Formula & Symmetry & Theory & Tuned short-range Hartree–Fock exchange fraction [%] & Position variance ⟨r²⟩ − ⟨r⟩² of the tuning Wannier function [Å²] \\
\hline
monoclinic LaGaTe$_{2}$ & P2$_{1}$/m & an optimally tuned hybrid (PBE-based) & 23.7 & 7.38 \\
monoclinic Zn$_{4}$Be$_{6}$Ge$_{3}$Si$_{7}$N$_{20}$ & Pm & an optimally tuned hybrid (PBE-based) & 25.9 & 1.25 \\
GaAlSb2 & P-4m2 & an optimally tuned hybrid (PBE-based) & 27.2 & 3.92 \\
tetragonal HgZn$_{2}$BeTe$_{4}$ & I$\bar{4}$2m & an optimally tuned hybrid (PBE-based) & 31.5 & 4.15 \\
tetragonal LiMg$_{2}$InTe$_{4}$ & I$\bar{4}$2m & an optimally tuned hybrid (PBE-based) & 39.5 & 2.96 \\
orthorhombic LiBiS$_{2}$ & Cmme & an optimally tuned hybrid (PBE-based) & 25.8 & 2.14 \\
rhombohedral AlSiTe & R$\bar{3}$m & an optimally tuned hybrid (PBE-based) & 21.1 & 2.28 \\
tetragonal thallium gallium telluride & I4/mcm & an optimally tuned hybrid (PBE-based) & 25.4 & 5.78 \\
delafossite CuAlO2 & R-3m & an optimally tuned hybrid (PBE-based) & 26.0 & 0.91 \\
yttrium orthoaluminate perovskite & - & an optimally tuned hybrid (PBE-based) & 30.5 & 1.11 \\
cubic CsPaS$_{3}$ & Pm$\bar{3}$m & an optimally tuned hybrid (PBE-based) & 25.6 & 2.77 \\
layered perovskite strontium orthotitanate & - & an optimally tuned hybrid (PBE-based) & 23.2 & 1.35 \\
LuAP perovskite & - & an optimally tuned hybrid (PBE-based) & 31.4 & 1.06 \\
chalcopyrite BeSiAs2 & I-42d & an optimally tuned hybrid (PBE-based) & 27.4 & 2.87 \\
orthorhombic HgF$_{2}$·H$_{2}$O & Pnma & an optimally tuned hybrid (PBE-based) & 39.1 & 0.60 \\
double perovskite Sr$_{2}$YBiO$_{6}$ & - & an optimally tuned hybrid (PBE-based) & 23.2 & 1.17 \\